DFT results

Crystal & Functional & Remark & Result \\
\hline
MgGeAs$_{2}$(001)/SmSF(001) junction & r2SCAN+rVV10 & - & work of separation 0.70 J/m²; shortest distance across the interface 2.33 angstrom; interface dipole (ID) 0.27 eV \\
Fm-3m HfN(100) on P6/mmm BaAg5(10-10) & r2SCAN+rVV10 & - & work of separation 1.72 J/m²; shortest distance across the interface 2.43 angstrom; contact potential V$_{c}$ -1.97 eV \\
I4/mmm K2MgH4(001) on I41/a SrZnF4(001) & r2SCAN+rVV10 & - & work of separation 0.48 J/m²; shortest distance across the interface 2.56 angstrom; interface dipole (ID) -1.26 eV \\
YbIn(111)/Mg$_{4}$Nb$_{2}$O$_{9}$(0001) junction & r2SCAN+rVV10 & - & shortest distance across the interface 2.40 angstrom; interface dipole (ID) 0.93 eV \\
crystalline W3Pd on amorphous ZrO2 with 2 O/nm² between them & r2SCAN meta-GGA & a learned potential made the glass & Φ$_{m}$ of the separated electrode 4.893 eV; unrelaxed work of adhesion 2.974 J/m² \\
film of CdSiAs$_{2}$(110) on MgGeP$_{2}$(110) & r2SCAN+rVV10 & not checked against measurements & VBO (film − the substrate) 0.54 eV; CBO (film − the substrate) -0.03 eV \\
NbB(001)/Ba$_{2}$ZnO$_{3}$(001) junction & r2SCAN+rVV10 & this method failed a lab check: work of separation & work of separation 1.78 J/m² \\
titanium cobalt antimonide (110) with a barium hexafluorostannate (011̄2) overlayer & r2SCAN+rVV10 with HSE06 band edges & - & VBO (film − the substrate) -5.99 eV; CBO (film − the substrate) 0.36 eV \\
AuZn on AlGaN2(0001) & r2SCAN with HSE06 band edges & this method failed its lab check & n-type SBH 1.76 eV; p-type SBH 2.43 eV \\
ZrGa2 on InGaAs2(001) & r2SCAN with HSE06 band edges & this method failed its lab check & n-type SBH -0.20 eV; p-type SBH 0.72 eV \\
P-6m2 GaSe(0001) on C2221 Y3TaO7(110) & r2SCAN+rVV10 & - & work of separation 0.44 J/m²; shortest distance across the interface 3.12 angstrom; interface dipole (ID) -0.20 eV \\
crystalline Zr3HfN4 on amorphous Al2O3 with 7 O/nm² between them & r2SCAN meta-GGA & a learned potential made the glass & Φ$_{m}$ of the separated electrode 4.787 eV \\
Cu(110)/ML WSe$_{2}$ contact & r2SCAN+rVV10 & - & rigid work of separation 0.860 J/m²; out-of-plane spacing between the 2D layer and the electrode 2.36 angstrom; contact work function 4.481 eV; change in vacuum level upon adsorption of the 2D material -0.337 eV \\
CoSi$_{2}$(110)/ferroelectric orthorhombic ZrO$_{2}$(110) junction & r2SCAN+rVV10 & - & shortest distance across the interface 1.71 angstrom; interface dipole (ID) 2.02 eV \\
Pd$_{16}$S$_{7}$(110)/cubic GaN(110) junction & r2SCAN+rVV10 & - & shortest distance across the interface 1.76 angstrom; interface dipole (ID) 0.05 eV \\
Rh(111) on HfO2(001) (baddeleyite structure) & r2SCAN+rVV10 & - & vertical distance across the interface 1.84 angstrom \\
Pm-3m LaZn(111) on Pmmn Cu3Al(100) & r2SCAN+rVV10 & - & work of separation 2.48 J/m²; shortest distance across the interface 2.42 angstrom; contact potential V$_{c}$ -1.33 eV \\
Zn$_{3}$Sn on an a-ZrO$_{2}$ substrate & r2SCAN meta-GGA & a learned potential made the glass; this method failed a lab check: effective work function on HfO₂ & WF_eff 4.134 eV \\
La$_{2}$SiO$_{5}$(010)/RbSmS$_{2}$(10$\bar{1}$4) junction & r2SCAN+rVV10 & - & work of separation 0.74 J/m²; shortest distance across the interface 2.24 angstrom; interface dipole (ID) -0.44 eV \\
film of PbS(111) on rhombohedral MoS$_{2}$(0001) & r2SCAN+rVV10 with HSE06 band edges & - & VBO (film − the substrate) 1.12 eV \\
Mg in Ti at 900 K & r2SCAN meta-GGA & - & Gibbs free energy of grain boundary segregation -0.180 eV; E$_{seg}$,min -0.107 eV; ΔV per solute atom 2.692 Å3 \\
Pm-3m Sc3InN(110) on Ibam SiSe2(010) & r2SCAN+rVV10 with HSE06 band edges & this method failed a lab check: a barrier's change between two metals on one substrate & n-type SBH 0.76 eV; p-type SBH 1.90 eV \\
IrSi(010)/SiC(111)B (F$\bar{4}$3m) junction & r2SCAN+rVV10 & - & shortest distance across the interface 1.87 angstrom; interface dipole (ID) -1.12 eV \\
6H SiC(0001)B on Pnnm RuAs2(010) & r2SCAN+rVV10 with HSE06 band edges & - & VBO (film − the substrate) -0.66 eV; CBO (film − the substrate) 1.25 eV \\
Fm-3m ScAs(100) on Fm-3m NiO(100) & r2SCAN+rVV10 & this method failed a lab check: work of separation & work of separation 1.00 J/m² \\
two-layer Sb$_{2}$Se$_{3}$ & r2SCAN+rVV10 & this method failed a lab check: work of separation & work of separation 0.307 J/m² \\
Cmcm BaPdS2(010) on Pnma Ca3SiO(110) & r2SCAN+rVV10 with HSE06 band edges & - & VBO (film − the substrate) -1.19 eV; CBO (film − the substrate) -0.55 eV \\
film of Sr$_{3}$V$_{2}$O$_{8}$(0001) on MgMoN$_{2}$(0001) & r2SCAN+rVV10 with HSE06 band edges & - & VBO (film − the substrate) -4.72 eV; CBO (film − the substrate) -0.77 eV \\
film of TiO$_{2}$(100) (P4$_{2}$/mnm) on CuRhO$_{2}$(01$\bar{1}$2) & r2SCAN+rVV10 with HSE06 band edges & - & VBO (film − the substrate) -1.60 eV; CBO (film − the substrate) -0.52 eV \\
MoSe$_{2}$/MoSi$_{2}$N$_{4}$ bilayer & HSE06 with r2SCAN's spin-orbit shift & - & calculated band gap E$_{g}$ of the bottom layer 2.396 eV; calculated band gap E$_{g}$ of the top layer 1.795 eV \\
Pm-3m TbMg(110) on C2/c Y2SiO5(20-1) & r2SCAN+rVV10 & - & shortest distance across the interface 2.23 angstrom; interface dipole (ID) 1.48 eV \\
a-B$_{0.5}$Si$_{0.5}$O$_{0.39}$N$_{0.91}$–GaN interface & r2SCAN meta-GGA & a learned potential made the glass & density of the insulating layer 2.264 g/cc; electronic dielectric constant of the gate insulator 2.944 \\